Simulation summary

According to DD-PBE0 on HSE06 geometries, C substituting for O in α-aluminum(III) oxide (charge +1, spin 1/2, about C1 symmetry, nucleus: Al with 6 O at 1.83 to 1.97 Å, 2.92 Å from the atom with the most spin) (remark: this charge is never the stable one; the isotropic part lacks core polarization) has an isotropic ²⁷Al hyperfine coupling a of 15.0 MHz and an axial ²⁷Al hyperfine coupling b (A∥ = a + 2b) of 1.52 MHz.

According to r2SCAN on HSE06 geometries, the vacancy-O pair (V_N–O_N) in aluminium nitride (charge -1, spin 1/2, about Cs symmetry, nucleus: Al with 4 N at 1.86 to 1.90 Å, 5.2 Å from the atom with the most spin, mean of 2 alike) (remark: the isotropic part lacks core polarization) has an isotropic ²⁷Al hyperfine coupling a of 27.3 MHz and an axial ²⁷Al hyperfine coupling b (A∥ = a + 2b) of 1.72 MHz.